First-principles data

DD-RSH-CAM run on C₁₄H₈Fe₂N₆O₄S₄ [P1̄], at 2 gigapascals finished: calculated band-gap energy = 4.2 eV
SevenNet-l3i5 (machine-learned potential) run on ordered Mg₀.₂₅Cd₀.₇₅S₀.₅Se₀.₅ [R3m] finished: elastic modulus C44 = 13.95 GPa, Poisson's ratio (Voigt–Reuss–Hill average) = 0.350, longitudinal wave velocity of the polycrystalline aggregate = 3.945 km/s, transverse elastic wave velocity in the polycrystal = 1.895 km/s, θ_D from elastic constants = 210.8 K
DFT (r2SCAN) run on Co₂O₃ [Cmcm] (remark: not the ground state) finished: ρ_calc = 6.481 g/cm3, mean distance to the closest neighbouring atom = 1.895 Å, cell parameter a = 2.823 Å, b lattice parameter = 9.117 Å, c = 6.604 Å, mean first-shell distance at the Co site = 2.043 Å; vs measured: Co2O3 (hexagonal): density = 5.18 g/cm³
MS2 run on CdO [Fm3̄m] finished: density of states within about 0.2 eV of the Fermi energy = 0.216 states/eV per atom, avg. Fermi velocity v_F = 2.226 10⁵ m/s